Relaxed structures from a DFT study of an O vacancy near the interface of amorphous Al2O3 on ZnO(11-20)

They can include metastable forms and reference structures, such as a clean host or a free molecule. Learned potentials proposed many of the starting structures, and made any amorphous part.

A reaction's end (Al50H2O138Zn64, charge +2), relaxed in r2SCAN:
254
Lattice="11.2082 0 0 0 10.4233 0 0 0 24.4161" pbc="T T T"
Zn 7.48 2.732 0.244
O 7.558 4.726 0.53
O 3.912 7.184 0.53
O 9.738 1.752 0.63
Zn 3.797 5.188 0.627
O 7.547 10.097 0.575
Zn 9.544 10.238 0.641
O 1.849 4.641 0.738
Zn 1.851 2.644 0.794
Zn 1.959 7.921 0.763
Zn 7.628 8 0.83
O 1.971 9.822 0.795
Zn 3.713 0.082 0.941
O 3.761 2.088 0.852
O 9.45 7.303 0.869
Zn 9.316 5.281 1.016
O 6.745 2.139 2.14
Zn 6.656 5.242 2.157
Zn 4.823 7.833 2.25
Zn 6.728 0.17 2.292
Zn 10.367 2.536 2.293
O 4.758 4.67 2.259
O 6.68 7.23 2.346
O 4.884 9.823 2.325
O 1.054 1.977 2.396
Zn 4.885 2.703 2.372
O 10.414 4.532 2.408
O 1.116 7.193 2.437
O 10.382 9.784 2.378
Zn 1.031 10.413 2.352
Zn 1.044 5.244 2.461
Zn 10.477 7.835 2.459
Zn 7.627 2.647 3.826
O 7.592 4.62 3.844
O 3.932 1.974 3.928
O 9.475 1.974 3.95
Zn 3.902 5.243 3.928
O 3.922 7.218 3.905
O 7.612 9.814 3.885
Zn 2.057 2.581 3.966
O 2.054 4.561 3.985
Zn 9.464 5.188 4.022
O 9.487 7.165 4.028
Zn 2.057 7.845 4.016
Zn 7.625 7.827 3.951
O 2.047 9.812 3.974
Zn 3.921 10.413 3.952
Zn 9.481 10.421 3.989
O 6.737 1.967 5.484
Zn 4.873 2.595 5.529
Zn 10.452 2.57 5.54
O 4.85 4.574 5.531
Zn 6.718 5.199 5.494
Zn 4.858 7.8 5.538
Zn 6.729 10.408 5.538
O 1.11 1.95 5.579
O 10.458 4.548 5.598
Zn 1.114 5.182 5.592
O 1.119 7.159 5.625
O 6.721 7.173 5.587
Zn 10.456 7.784 5.615
O 4.866 9.773 5.556
O 10.445 9.763 5.596
Zn 1.102 10.398 5.577
O 3.939 1.935 7.139
Zn 7.689 2.552 7.092
O 7.676 4.531 7.102
O 9.548 1.917 7.184
Zn 2.074 2.561 7.16
O 2.074 4.538 7.2
Zn 3.935 5.178 7.15
Zn 9.541 5.152 7.221
O 3.941 7.153 7.183
Zn 2.072 7.773 7.221
Zn 7.677 7.771 7.181
O 2.064 9.747 7.184
O 7.671 9.746 7.157
Zn 3.932 10.378 7.161
Zn 9.537 10.362 7.231
O 9.542 7.13 7.253
O 6.785 1.9 8.745
Zn 4.937 2.563 8.689
Zn 6.765 5.146 8.709
O 1.16 1.912 8.806
Zn 10.493 2.51 8.776
O 4.893 4.54 8.774
O 10.495 4.491 8.844
Zn 1.141 5.146 8.799
O 6.768 7.119 8.843
Zn 10.496 7.746 8.842
Zn 4.9 7.761 8.777
O 4.894 9.732 8.768
Zn 6.766 10.341 8.792
Zn 1.122 10.357 8.774
O 1.157 7.123 8.879
O 10.469 9.721 8.876
O 4.029 1.945 10.319
Zn 7.747 2.476 10.323
Zn 2.179 2.578 10.318
O 7.744 4.463 10.282
O 9.598 1.807 10.425
O 2.081 4.553 10.437
Zn 3.963 5.144 10.373
O 3.995 7.118 10.435
Zn 2.135 7.726 10.441
Zn 7.75 7.724 10.404
O 2.119 9.691 10.354
O 7.67 9.682 10.421
Zn 3.976 10.385 10.357
Zn 9.6 5.098 10.467
O 9.619 7.081 10.502
Zn 9.555 10.226 10.552
Zn 10.616 2.395 11.936
Zn 4.99 2.506 11.932
Zn 6.861 5.077 11.9
Zn 1.22 10.301 11.93
O 6.855 1.769 12.029
O 1.295 1.863 12.008
O 4.986 4.529 12.026
Zn 4.905 7.779 12.043
O 4.835 9.752 12.01
Zn 1.213 5.109 12.138
O 10.576 4.368 12.152
O 6.762 7.056 12.178
Zn 10.532 7.584 12.194
O 10.629 9.598 12.189
Zn 6.787 10.148 12.176
O 1.276 7.127 12.311
O 7.99 4.067 13.103
O 3.748 1.725 13.214
O 8.251 9.212 13.169
O 2.575 4.278 13.279
O 9.288 6.473 13.298
O 2.548 9.495 13.348
Al 7.821 2.369 13.399
Al 2.2 2.559 13.434
O 9.417 1.502 13.481
Al 4.133 5.046 13.53
O 3.845 6.824 13.461
Al 7.888 7.525 13.476
Al 9.553 4.76 13.614
Al 4.153 0.055 13.651
Al 2.317 7.68 13.659
Al 9.801 9.929 13.862
O 0.765 2.928 14.414
O 5.683 10.062 14.364
O 0.148 0.336 14.566
H 0.405 5.511 14.575
O 6.93 2.014 14.863
Al 10.569 1.989 14.853
O 4.96 4.277 14.874
O 10.252 8.445 14.921
Al 1.691 10.022 14.895
O 9.607 3.719 15.085
O 7.551 7.393 15.217
O 1.683 8.256 15.28
Al 6.846 0.301 15.426
O 3.019 0.539 15.416
Al 1.284 4.362 15.554
O 8.591 10.187 15.571
O 2.76 5.629 15.819
Al 6.276 3.277 15.943
H 10.085 6.111 15.869
Al 8.852 8.259 16.032
O 2.498 3.113 16.134
Al 3.858 4.192 16.318
O 6.995 4.895 16.254
O 5.168 7.77 16.34
Al 0.239 7.965 16.293
Al 6.495 6.576 16.409
O 10.139 1.738 16.572
O 10.031 6.719 16.625
Al 3.704 6.782 16.819
Al 3.283 1.593 16.897
O 4.809 2.71 16.914
Al 9.774 3.465 16.874
O 0.155 4.385 16.962
O 6.318 0.187 17.087
Al 9.47 0.149 17.179
O 7.5 2.823 17.35
O 10.903 9.418 17.335
O 4.623 5.392 17.5
O 8.472 8.785 17.649
Al 5.017 9.193 17.603
O 1.099 7.044 17.663
O 3.874 0.074 17.85
Al 7.421 4.672 18.012
O 7.133 6.525 18.082
O 3.613 7.919 18.145
Al 10.998 5.816 18.166
Al 7.054 1.352 18.259
O 9.226 4.552 18.261
O 2.112 1.59 18.398
O 8.676 0.736 18.652
O 2.75 4.195 18.85
Al 7.491 8.05 18.9
Al 2.157 7.63 18.991
Al 1.299 3.037 19.102
Al 4.483 4.529 19.082
Al 10.959 8.896 19.068
O 6.006 9.057 19.128
Al 2.736 0.121 19.198
O 6.236 4.123 19.254
O 10.328 7.221 19.257
O 1.516 9.232 19.346
O 10.819 2.376 19.373
O 0.359 4.733 19.524
O 6.253 1.476 19.906
Al 9.938 3.919 19.89
Al 9.655 1.25 20.156
O 8.592 2.744 20.334
O 10.272 9.927 20.294
O 2.111 6.67 20.386
Al 5.655 10.26 20.432
O 7.965 7.721 20.54
Al 6.928 3.125 20.594
Al 2.241 4.829 20.634
O 3.851 10.306 20.633
O 4.133 4.782 20.795
O 1.772 3.02 20.851
Al 9.564 6.925 20.886
O 9.391 5.161 21.04
O 10.986 7.664 21.782
O 6.568 9.676 21.827
O 6.809 4.374 21.863
O 1.354 0.169 22.036
O 10.158 1.205 22.007
Al 10.858 9.937 22.03
Al 5.218 5.092 22.136
Al 1.557 7.115 22.098
Al 7.025 7.81 22.141
Al 1.626 1.978 22.207
O 5.41 6.847 22.181
O 1.755 5.304 22.311
Al 3.103 10.111 22.34
O 2.896 8.268 22.517
O 3.273 1.575 22.721
Al 8.571 4.913 22.675
O 8.524 6.854 22.728
O 8.724 3.223 23.126
Al 10.121 2.283 23.415
Al 4.532 7.935 23.422
O 0.67 2.829 23.487
O 4.555 4.177 23.515
O 10.169 9.244 23.511
O 6.083 1.593 23.612
Al 10.236 7.394 23.609
O 4.477 9.811 23.575
Al 6.321 10.19 23.6
Al 4.512 2.402 23.673
O 10.255 5.295 23.652
Al 0.812 5.065 23.752
O 6.37 8.269 23.818
O 0.849 6.98 23.911

A reaction's end (Al50H2O138Zn64, charge +2), relaxed in r2SCAN:
254
Lattice="11.2082 0 0 0 10.4233 0 0 0 24.4161" pbc="T T T"
Zn 7.502 2.735 0.25
O 3.942 7.185 0.522
O 9.714 1.769 0.616
O 7.548 4.697 0.595
Zn 3.818 5.188 0.616
O 7.552 10.091 0.591
Zn 9.543 10.248 0.641
O 3.785 2.095 0.849
Zn 1.877 2.646 0.807
O 1.869 4.638 0.754
Zn 1.985 7.923 0.776
Zn 7.628 7.99 0.831
O 1.993 9.824 0.806
Zn 3.736 0.09 0.944
O 9.454 7.303 0.857
Zn 9.308 5.279 0.992
O 6.734 2.126 2.156
Zn 6.644 5.24 2.194
Zn 6.723 0.164 2.304
Zn 10.356 2.543 2.285
O 4.744 4.672 2.27
Zn 4.82 7.832 2.259
O 4.879 9.82 2.344
Zn 1.028 10.411 2.35
O 1.041 1.975 2.385
Zn 4.885 2.707 2.386
O 10.407 4.539 2.4
O 1.111 7.201 2.439
O 6.677 7.233 2.352
O 10.376 9.79 2.381
Zn 1.036 5.252 2.456
Zn 10.468 7.837 2.455
Zn 7.61 2.645 3.835
O 3.907 1.976 3.928
O 9.46 1.975 3.938
O 7.577 4.618 3.875
Zn 3.877 5.245 3.929
O 3.903 7.221 3.909
O 7.598 9.813 3.907
Zn 9.466 -0.001 3.99
Zn 2.032 2.582 3.963
O 2.03 4.562 3.986
Zn 9.448 5.19 4.01
O 9.473 7.168 4.024
Zn 7.609 7.828 3.965
Zn 2.039 7.85 4.025
O 2.025 9.817 3.987
Zn 3.9 10.415 3.959
O 6.703 1.965 5.486
Zn 4.841 2.596 5.533
Zn 10.417 2.574 5.537
O 4.82 4.575 5.535
Zn 6.687 5.203 5.508
Zn 4.829 7.804 5.547
O 1.073 1.951 5.567
O 10.424 4.553 5.603
Zn 1.077 5.188 5.577
O 1.085 7.164 5.626
O 6.692 7.178 5.598
Zn 10.421 7.789 5.622
O 4.832 9.776 5.572
O 10.408 9.767 5.614
Zn 1.066 10.399 5.582
Zn 6.698 10.407 5.551
O 3.894 1.938 7.138
Zn 2.031 2.564 7.148
Zn 7.641 2.554 7.096
O 7.635 4.533 7.118
Zn 3.895 5.182 7.145
O 9.501 1.92 7.172
O 2.034 4.541 7.184
Zn 9.496 5.157 7.217
O 3.898 7.157 7.187
Zn 2.029 7.781 7.222
Zn 7.631 7.776 7.202
O 7.621 9.749 7.184
O 2.016 9.752 7.2
Zn 3.887 10.382 7.171
Zn 9.487 10.365 7.245
O 9.498 7.136 7.259
O 6.724 1.899 8.737
Zn 4.88 2.564 8.695
Zn 6.717 5.155 8.715
O 1.099 1.912 8.781
Zn 10.436 2.516 8.765
O 4.848 4.542 8.769
Zn 1.077 5.162 8.754
Zn 4.848 7.769 8.785
O 4.83 9.737 8.79
Zn 6.708 10.339 8.82
Zn 1.052 10.357 8.78
O 10.438 4.499 8.854
O 1.095 7.135 8.877
O 6.716 7.127 8.867
Zn 10.429 7.757 8.858
O 10.399 9.729 8.907
O 3.964 1.947 10.323
Zn 7.679 2.476 10.313
Zn 2.116 2.567 10.287
O 7.686 4.466 10.295
O 9.533 1.816 10.4
O 2.028 4.546 10.373
Zn 3.908 5.151 10.356
O 3.923 7.126 10.438
Zn 7.681 7.739 10.445
Zn 2.071 7.756 10.428
O 2.027 9.714 10.385
Zn 3.899 10.385 10.378
Zn 9.534 5.111 10.468
O 9.551 7.085 10.517
O 7.597 9.691 10.461
Zn 9.483 10.235 10.597
Zn 10.518 2.433 11.918
Zn 4.927 2.499 11.941
Zn 6.769 5.094 11.887
O 6.789 1.768 12.007
O 1.201 1.898 11.986
O 4.907 4.526 12.006
Zn 1.153 5.124 12.014
Zn 4.847 7.79 12.043
O 4.747 9.754 12.026
Zn 1.107 10.32 11.964
O 10.505 4.411 12.203
O 6.693 7.058 12.214
Zn 10.428 7.605 12.216
O 10.532 9.597 12.248
Zn 6.705 10.14 12.236
O 1.187 7.12 12.329
O 7.862 4.08 13.119
O 3.664 1.736 13.23
O 2.491 4.313 13.21
O 8.175 9.189 13.21
O 2.478 9.522 13.342
O 9.401 1.609 13.428
Al 7.761 2.367 13.367
Al 2.129 2.598 13.364
O 9.213 6.486 13.352
O 3.773 6.827 13.449
Al 4.06 5.053 13.512
Al 9.394 4.76 13.626
Al 7.79 7.523 13.553
Al 2.276 7.724 13.611
Al 4.098 0.07 13.7
Al 9.696 9.887 13.984
O 5.686 10.096 14.315
H 0.469 5.657 14.394
O 0.777 2.953 14.478
O 0.121 0.336 14.555
O 6.871 2.026 14.822
Al 10.527 1.994 14.846
O 4.93 4.302 14.842
Al 1.658 10.019 14.918
H 0 5.777 14.976
O 10.149 8.431 15.038
O 9.606 3.755 15.091
O 7.455 7.29 15.286
O 1.641 8.224 15.254
Al 6.87 0.301 15.394
O 3.069 0.431 15.446
O 8.625 0.003 15.471
Al 1.378 4.105 15.762
O 2.645 5.469 15.819
Al 6.331 3.251 15.955
O 2.615 2.965 16.178
Al 8.938 7.705 16.17
Al 3.912 4.155 16.305
O 6.935 4.881 16.284
O 4.952 7.75 16.292
Al 0.243 7.963 16.34
Al 6.244 6.516 16.432
O 10.2 1.735 16.579
O 10.271 6.645 16.691
Al 3.386 1.508 16.931
O 4.893 2.703 16.934
Al 9.726 3.426 16.886
Al 3.401 6.772 16.907
O 0.199 4.265 17.02
Al 9.491 0.058 17.083
O 6.348 0.174 17.055
O 7.62 2.811 17.314
O 4.593 5.443 17.444
O 11.033 9.452 17.357
O 8.56 8.752 17.538
O 1.408 7.002 17.637
Al 5.004 9.109 17.621
O 3.924 0.032 17.891
Al 7.463 4.721 17.997
O 7.131 6.58 18.02
Al 11.107 5.822 18.114
Al 7.129 1.323 18.212
O 9.247 4.575 18.256
O 3.735 7.87 18.315
O 2.194 1.59 18.436
O 8.735 0.675 18.611
O 2.781 4.212 18.826
Al 7.559 8.097 18.846
Al 1.338 3.039 19.095
Al 4.507 4.565 19.055
Al 2.244 7.664 19.113
Al 11.043 8.969 19.083
O 6.083 9.081 19.107
Al 2.802 0.139 19.25
O 6.262 4.149 19.2
O 10.519 7.265 19.253
O 10.862 2.383 19.374
O 1.587 9.257 19.409
O 0.411 4.747 19.512
O 6.308 1.485 19.86
Al 9.983 3.934 19.856
Al 9.687 1.254 20.123
O 8.627 2.753 20.292
O 10.315 9.944 20.316
Al 5.718 10.275 20.415
Al 6.959 3.138 20.537
O 2.138 6.66 20.456
O 8.055 7.737 20.483
Al 2.269 4.829 20.653
O 3.919 10.319 20.665
O 4.168 4.784 20.776
Al 9.66 6.949 20.835
O 1.811 3.029 20.85
O 9.447 5.187 20.997
O 6.846 4.39 21.806
O 11.023 7.657 21.811
O 6.625 9.684 21.813
O 10.177 1.23 22.005
O 1.385 0.188 22.053
Al 5.257 5.1 22.115
Al 7.073 7.817 22.104
Al 10.884 9.973 22.051
Al 1.653 1.998 22.216
O 5.446 6.858 22.151
Al 1.587 7.107 22.151
O 1.798 5.286 22.347
Al 3.138 10.126 22.359
O 2.924 8.28 22.534
Al 8.617 4.935 22.607
O 3.3 1.591 22.73
O 8.541 6.852 22.704
O 8.741 3.263 23.111
Al 10.126 2.308 23.407
Al 4.572 7.938 23.414
O 0.681 2.848 23.492
O 4.601 4.188 23.502
O 10.189 9.255 23.516
O 6.117 1.597 23.61
O 10.274 5.308 23.639
Al 10.255 7.395 23.603
O 4.516 9.819 23.583
Al 6.356 10.191 23.594
Al 4.549 2.413 23.674
Al 0.827 5.047 23.766
O 6.407 8.27 23.792
O 0.873 6.974 23.935

A reaction's end (Al50H2O138Zn64, charge +2), relaxed in HSE06:
254
Lattice="11.2082 0 0 0 10.4233 0 0 0 24.4161" pbc="T T T"
Zn 7.492 2.725 0.24
O 3.922 7.177 0.509
O 9.726 1.754 0.608
O 7.564 4.693 0.573
Zn 3.813 5.176 0.609
O 7.544 10.073 0.567
Zn 9.541 10.237 0.62
O 1.853 4.645 0.717
O 3.764 2.083 0.83
Zn 1.853 2.644 0.774
O 9.458 7.301 0.837
Zn 1.97 7.916 0.751
Zn 7.625 7.976 0.814
O 1.982 9.814 0.795
Zn 3.722 0.075 0.918
Zn 9.326 5.275 0.975
O 6.737 2.121 2.155
Zn 6.656 5.226 2.182
Zn 4.828 7.826 2.245
Zn 6.724 0.155 2.284
Zn 10.37 2.534 2.279
O 4.752 4.662 2.256
O 6.685 7.222 2.339
O 4.876 9.818 2.318
Zn 1.035 10.412 2.342
O 1.057 1.979 2.38
Zn 4.879 2.693 2.361
O 10.412 4.534 2.386
Zn 1.045 5.24 2.445
O 1.116 7.191 2.422
Zn 10.475 7.833 2.436
O 10.383 9.784 2.359
Zn 7.628 2.638 3.832
O 3.928 1.974 3.927
O 9.481 1.972 3.94
O 7.596 4.613 3.866
Zn 3.898 5.237 3.927
O 3.923 7.215 3.902
Zn 7.626 7.821 3.949
O 7.613 9.81 3.886
Zn 2.051 2.58 3.959
O 2.046 4.563 3.979
Zn 9.469 5.184 4.007
O 9.493 7.165 4.012
Zn 2.055 7.841 4.004
O 2.043 9.81 3.972
Zn 3.918 10.409 3.95
Zn 9.483 10.416 3.973
O 6.735 1.966 5.496
Zn 4.869 2.592 5.53
Zn 10.45 2.569 5.538
O 4.844 4.575 5.537
Zn 6.715 5.196 5.509
Zn 4.856 7.798 5.539
Zn 6.728 10.406 5.538
O 1.11 1.953 5.579
O 10.454 4.55 5.595
Zn 1.113 5.181 5.593
O 1.121 7.161 5.62
O 6.721 7.175 5.587
Zn 10.455 7.783 5.606
O 4.862 9.774 5.559
O 10.442 9.765 5.59
Zn 1.102 10.397 5.577
O 3.939 1.94 7.149
Zn 7.685 2.554 7.105
O 7.671 4.536 7.122
O 9.548 1.922 7.188
Zn 2.072 2.563 7.164
O 2.068 4.543 7.208
Zn 3.932 5.179 7.16
Zn 9.539 5.154 7.218
O 3.941 7.157 7.19
Zn 2.07 7.774 7.218
Zn 7.675 7.773 7.185
O 2.061 9.751 7.189
O 7.668 9.75 7.165
Zn 3.932 10.38 7.168
Zn 9.535 10.364 7.225
O 9.543 7.136 7.25
Zn 4.93 2.565 8.706
Zn 6.758 5.151 8.727
O 1.161 1.921 8.817
O 6.782 1.909 8.764
Zn 10.493 2.516 8.781
O 4.884 4.546 8.791
O 10.489 4.499 8.85
Zn 1.14 5.148 8.815
Zn 10.495 7.749 8.843
Zn 4.897 7.766 8.787
O 4.888 9.739 8.783
Zn 6.761 10.347 8.798
Zn 1.123 10.362 8.781
O 1.157 7.128 8.884
O 6.767 7.127 8.851
O 10.468 9.727 8.877
O 4.027 1.95 10.34
Zn 7.743 2.487 10.343
Zn 2.175 2.58 10.338
O 7.729 4.476 10.309
O 9.598 1.821 10.435
Zn 3.958 5.152 10.394
Zn 2.134 7.735 10.445
Zn 7.745 7.732 10.417
O 2.112 9.701 10.369
O 7.666 9.69 10.432
Zn 3.974 10.387 10.379
O 2.076 4.558 10.46
Zn 9.588 5.107 10.469
O 3.995 7.127 10.451
O 9.615 7.091 10.507
Zn 9.55 10.24 10.547
Zn 6.846 5.083 11.932
Zn 1.213 10.305 11.947
O 1.29 1.868 12.027
Zn 10.61 2.404 11.953
Zn 4.979 2.513 11.959
O 4.834 9.753 12.037
O 6.851 1.783 12.053
O 4.968 4.538 12.06
Zn 4.897 7.776 12.07
O 10.566 4.376 12.157
Zn 1.209 5.109 12.166
O 6.763 7.065 12.2
Zn 10.524 7.594 12.2
O 10.615 9.608 12.198
Zn 6.785 10.162 12.182
O 1.27 7.135 12.317
O 7.986 4.072 13.12
O 3.737 1.723 13.229
O 8.238 9.221 13.191
O 2.56 4.274 13.323
O 9.286 6.478 13.308
Al 7.814 2.378 13.423
O 2.541 9.497 13.36
O 9.406 1.509 13.492
Al 2.193 2.55 13.46
O 3.826 6.825 13.479
Al 7.891 7.532 13.492
Al 9.548 4.766 13.614
Al 4.114 5.049 13.564
Al 4.143 0.057 13.668
Al 2.302 7.683 13.668
Al 9.791 9.936 13.867
O 0.753 2.925 14.421
O 5.66 10.072 14.399
H 0.422 5.523 14.55
O 0.135 0.34 14.569
O 6.918 2.018 14.878
Al 10.559 1.991 14.855
O 4.95 4.274 14.896
O 10.239 8.458 14.927
Al 1.675 10.025 14.897
O 9.613 3.728 15.081
O 7.556 7.392 15.23
O 1.661 8.264 15.277
Al 6.836 0.308 15.442
O 2.99 0.549 15.42
Al 1.297 4.371 15.53
O 8.583 10.2 15.586
O 2.772 5.635 15.83
H 10.084 6.127 15.872
Al 6.256 3.272 15.963
Al 8.846 8.276 16.04
O 2.49 3.117 16.13
Al 3.848 4.191 16.337
O 6.991 4.886 16.257
Al 0.226 7.977 16.295
Al 6.512 6.568 16.422
O 5.185 7.758 16.358
O 10.138 1.757 16.574
O 10.036 6.731 16.626
Al 3.726 6.774 16.828
Al 3.272 1.595 16.898
O 4.785 2.709 16.928
Al 9.819 3.491 16.856
O 0.17 4.42 16.937
O 6.317 0.18 17.102
Al 9.473 0.166 17.177
O 10.896 9.429 17.333
O 7.454 2.813 17.363
O 4.628 5.384 17.513
Al 5.021 9.19 17.605
O 1.098 7.064 17.657
O 8.467 8.783 17.656
O 3.87 0.065 17.836
Al 7.42 4.647 18.007
O 7.145 6.508 18.089
O 3.614 7.917 18.14
O 9.228 4.532 18.237
Al 11.016 5.829 18.156
Al 7.056 1.341 18.268
O 2.123 1.589 18.405
O 8.684 0.74 18.649
O 2.761 4.185 18.856
Al 7.49 8.039 18.896
Al 2.158 7.634 18.982
Al 1.313 3.035 19.113
Al 4.492 4.515 19.085
Al 10.962 8.898 19.06
O 6.006 9.047 19.128
Al 2.745 0.114 19.189
O 10.337 7.224 19.247
O 6.239 4.115 19.26
O 1.519 9.233 19.336
O 10.834 2.375 19.369
O 0.364 4.728 19.498
O 6.267 1.466 19.916
Al 9.948 3.916 19.86
Al 9.669 1.253 20.148
O 8.606 2.744 20.321
O 10.283 9.931 20.286
O 2.112 6.666 20.37
Al 5.661 10.251 20.429
O 7.972 7.721 20.532
Al 6.943 3.118 20.585
Al 2.261 4.829 20.631
O 3.859 10.301 20.619
O 4.143 4.779 20.791
O 1.777 3.027 20.857
Al 9.571 6.926 20.869
O 9.4 5.162 21.001
O 10.991 7.656 21.766
O 6.571 9.663 21.819
O 6.825 4.364 21.851
O 1.363 0.164 22.023
O 10.166 1.207 21.993
Al 10.865 9.945 22.017
Al 5.235 5.079 22.126
Al 1.563 7.118 22.078
Al 7.028 7.798 22.126
Al 1.636 1.968 22.198
O 5.419 6.833 22.171
O 1.769 5.313 22.3
Al 3.112 10.104 22.323
O 2.907 8.264 22.494
Al 8.599 4.909 22.627
O 3.284 1.562 22.703
O 8.529 6.837 22.704
O 8.745 3.237 23.111
Al 10.131 2.285 23.4
Al 4.54 7.926 23.403
O 0.681 2.8 23.479
O 4.573 4.16 23.497
O 10.174 9.243 23.486
O 6.092 1.577 23.609
O 10.274 5.299 23.619
Al 10.244 7.395 23.583
O 4.485 9.8 23.557
Al 6.328 10.174 23.589
Al 4.523 2.386 23.658
Al 0.827 5.094 23.739
O 6.374 8.257 23.797
O 0.857 6.991 23.888
